Crystal & Case & Functional & Remark & Thermodynamic transition level (0/-2) with respect to the valence band maximum of orthorhombic HfO$_{2}$ [eV] \\
\hline
O vacancy with 2 N in place of 2 O beside it near the interface of orthorhombic HfO2(100) on amorphous SiO2 & in orthorhombic HfO$_{2}$, 0.7 Å from interface 1 & HISS & one site in one model; the defect moves or rebonds away from this site; includes a wider rearrangement of the stack; the same calculation in HSE06 missed its lab check & 6.24 \\